Calculated properties

Calculations on SrP [Immm] (gap: own, wavelength: 589, thickness: 500) with DFT-r2SCAN yield a Δn at 589 nm of 0.532.
Calculations on K4ZnPF3 [P63/mmc] with an independent-particle absorption spectrum (r2SCAN+rVV10, shifted to HSE06's gap) yield a Δn at 589 nm of 0.441, a real part of the complex refractive index at 589 nm of 2.04 and a calculated absorption onset relative to the band gap of 0.22 eV.
Calculations on monoclinic Ag2Mo2O7 with an independent-particle absorption spectrum (r2SCAN, shifted to HSE06's gap) yield a Δn at 589 nm of 0.045, a real part of the complex refractive index at 589 nm of 2.48 and a calculated absorption onset relative to the band gap of 0.03 eV.
With an independent-particle absorption spectrum (r2SCAN+rVV10, shifted to HSE06's gap), we obtain for Li4CaSn4Te7 [P-3m1] a Δn at 589 nm of 0.406, a real part of the complex refractive index at 589 nm of 5.21 and a calculated absorption onset relative to the band gap of 0.24 eV.
With an independent-particle absorption spectrum (r2SCAN, shifted to HSE06's gap), we obtain for In2W2O7 [P-1] a Δn at 589 nm of 0.722, a real part of the complex refractive index at 589 nm of 2.79 and a calculated absorption onset relative to the band gap of 0.11 eV.
With an independent-particle absorption spectrum (r2SCAN, shifted to HSE06's gap), we obtain for double perovskite Ba2CaMoO6 a Δn at 589 nm of 0.000, a real part of the complex refractive index at 589 nm of 2.22 and a calculated absorption onset relative to the band gap of 0.41 eV.
Calculations on K2Cd2Si2O7 [P-31m] with an independent-particle absorption spectrum (r2SCAN, shifted to HSE06's gap) yield a Δn at 589 nm of 0.005, a real part of the complex refractive index at 589 nm of 1.75 and a calculated absorption onset relative to the band gap of 1.14 eV.
With an independent-particle absorption spectrum (r2SCAN+rVV10, shifted to HSE06's gap), we obtain for Sb2SiS4F4 [C2] a Δn at 589 nm of 0.857, a real part of the complex refractive index at 589 nm of 2.60 and a calculated absorption onset relative to the band gap of 0.81 eV.